Simulation summary

We ran r²SCAN on FeCo3Sb12 (space group R-3) and found that its Sb 5p PDOS per atom integrated over occupied states is 3.3 and its mean energy of the filled antimony 5p states measured from the Fermi level is -3.10 eV. We ran r²SCAN on V₄Si₂C (space group #55) and found that its V 3d PDOS per atom integrated over occupied states is 4.0, its mean energy of the filled vanadium 3d states measured from the Fermi level is -2.13 eV, its Si 3p PDOS per atom integrated over occupied states is 2.9, its mean energy of the filled silicon 3p states measured from the Fermi level is -3.65 eV, its C 2p PDOS per atom integrated over occupied states is 3.3 and its mean energy of the filled carbon 2p states measured from the Fermi level is -4.40 eV. We ran r2SCAN+rVV10 on C₈H₁₆Cl₂O₂Pt (space group #15) and found that its Pt 5d PDOS per atom integrated over occupied states is 8.5, its normalized first moment of the occupied Pt 5d projected density of states about the VBM is -1.64 eV, its H 1s PDOS per atom integrated over occupied states is 0.7, its normalized first moment of the occupied H 1s projected density of states about the VBM is -4.89 eV, its C 2p PDOS per atom integrated over occupied states is 2.9 and its normalized first moment of the occupied C 2p projected density of states about the VBM is -4.83 eV. When Sn₂IrBa (space group #63) is calculated with r²SCAN, the Sn 5p PDOS per atom integrated over occupied states is 2.9 and the mean energy of the filled tin 5p states measured from the Fermi level is -2.90 eV. We ran r²SCAN on GaHoO₃ (space group #62) and found that its Ho 5d PDOS per atom integrated over occupied states is 1.2, its normalized first moment of the occupied Ho 5d projected density of states about the VBM is -2.38 eV, its Ga 4s PDOS per atom integrated over occupied states is 0.5, its normalized first moment of the occupied Ga 4s projected density of states about the VBM is -5.53 eV, its Ga 4p PDOS per atom integrated over occupied states is 0.7 and its normalized first moment of the occupied Ga 4p projected density of states about the VBM is -3.31 eV. When Sn₂CuIr (space group #164) is calculated with r²SCAN, the Sn 5p PDOS per atom integrated over occupied states is 2.6 and the mean energy of the filled tin 5p states measured from the Fermi level is -3.46 eV. We ran r2SCAN+U on NiGeSbO₆ (space group #163) and found that its Sb 5s PDOS per atom integrated over occupied states is 0.7, its normalized first moment of the occupied Sb 5s projected density of states about the VBM is -8.21 eV, its Sb 5p PDOS per atom integrated over occupied states is 1.0, its normalized first moment of the occupied Sb 5p projected density of states about the VBM is -4.75 eV, its O 2p PDOS per atom integrated over occupied states is 5.0 and its normalized first moment of the occupied O 2p projected density of states about the VBM is -2.89 eV. We ran r2SCAN+rVV10 on TlSb (space group C2/m) and found that its Tl 6s PDOS per atom integrated over occupied states is 1.8, its mean energy of the filled thallium 6s states measured from the Fermi level is -5.61 eV, its Tl 6p PDOS per atom integrated over occupied states is 1.3, its mean energy of the filled thallium 6p states measured from the Fermi level is -4.00 eV, its Sb 5s PDOS per atom integrated over occupied states is 1.7 and its mean energy of the filled antimony 5s states measured from the Fermi level is -9.09 eV.